Calculated properties

LAK on r2SCAN geometries predicts that a Zn atom (bonded to 4 O at 1.93 to 2.08 Å) in amorphous multicomponent oxide with In, Ga and Zn cations in a mole ratio of 3:1:1 (defect-free, quenched sample 7) (remark: such values missed their lab check; a learned potential made the glass; the sign means little, as η is near 1) has a ⁶⁷Zn C_Q of 13.7 MHz.
r2SCAN with semicore states predicts that a Zn atom (bonded to 6 O at 1.96 to 2.47 Å) in gallium zinc oxide (amorphous, 2 Ga per 1 Zn) (defect-free, quenched sample 5) (remark: such values missed their lab check; a learned potential made the glass) has a ⁶⁷Zn C_Q of -22.8 MHz.
r2SCAN gives a Zn atom (neighbours O at 1.86, 1.94, 1.97 and 2.06 Å; nearest metal In at 2.96 Å; 2.44 Å from the defect) at interstitial H (charge +1; as a hydroxyl; nearest metals Zn at 2.4 Å, Zn at 2.4 Å, Zn at 2.6 Å, Zn at 2.6 Å and In at 2.6 Å) in amorphous In-Zn oxide (In:Zn = 1:3) (remark: such values missed their lab check; a learned potential made the glass) a ⁶⁷Zn C_Q of 24.9 MHz and an electric-field-gradient (EFG) asymmetry η of 0.68.
r2SCAN gives a Zn atom (bonded to 4 O; 2.40 Å from the defect) at two interstitial H from a split H2 (charge 0; as one H on metal and a hydroxyl; the metals nearest to either H are In at 1.7 Å, Zn at 2.4 Å, Zn at 2.4 Å, In at 2.8 Å and Zn at 3.4 Å) in underdense amorphous InGaZnO4 of density 4.75 g/cm³ (remark: such values missed their lab check; a learned potential made the glass; the structure isn't a minimum in HSE06; the sign means little, as η is near 1) a ⁶⁷Zn C_Q of -14.4 MHz and an electric-field-gradient (EFG) asymmetry η of 0.99.
HSE06 on r2SCAN geometries predicts that a Zn atom (neighbours O at 1.90, 2.00, 2.01 and 2.08 Å; nearest metal Ga at 2.79 Å; 2.09 Å from the defect) at an O vacancy (charge +2; the missing O was bonded to 1 In and 2 Zn; nearest metals Zn at 2.0 Å, In at 2.0 Å, Zn at 2.1 Å, Ga at 3.5 Å and In at 3.7 Å) in amorphous In-Ga-Zn oxide (In:Ga:Zn = 1:2:1) (remark: such values missed their lab check; a learned potential made the glass; includes a lasting rearrangement of the glass) has a ⁶⁷Zn C_Q of 22.3 MHz and an electric-field-gradient (EFG) asymmetry η of 0.81.
HSE06 on r2SCAN geometries predicts that a Zn atom (bonded to 3 O and 1 H; to 4 O without the defect; 1.88 Å from the defect) at an O vacancy with one H 3.4 Å away (charge -1; as H on metal; the missing O was bonded to 1 Ga and 3 Zn; the metals nearest to the vacant site are Zn at 1.5 Å, Ga at 1.6 Å, Zn at 2.8 Å, Zn at 3.3 Å and Zn at 3.4 Å) in amorphous multicomponent oxide with In, Ga and Zn cations in a mole ratio of 1:1:2 (remark: such values missed their lab check; a learned potential made the glass; metals trap two of the electrons, and in HSE06 such forms are almost never as stable as charge +1) has a ⁶⁷Zn C_Q of 35.4 MHz.
r2SCAN with semicore states gives a Zn atom (bonded to 4 O at 1.93 to 2.04 Å) (the higher in coupling of 2 such) in gallium zinc oxide (amorphous, 1 Ga per 2 Zn) (defect-free, quenched sample 4) (remark: such values missed their lab check; a learned potential made the glass) a ⁶⁷Zn C_Q of 16.7 MHz.
r2SCAN with semicore states gives a Zn atom (bonded to 4 O at 1.90 to 2.00 Å) in amorphous multicomponent oxide with In, Ga and Zn cations in a mole ratio of 1:3:6 (defect-free, quenched sample 8) (remark: such values missed their lab check; a learned potential made the glass) a ⁶⁷Zn C_Q of -16.3 MHz.